Computed values

Crystal	Functional	Distance from the adsorption site [Å]	Vacuum-level shift ΔE_vac [eV]
H₂O on the −1%-strained LiF(001) surface	PBE-D3	2.18	-0.020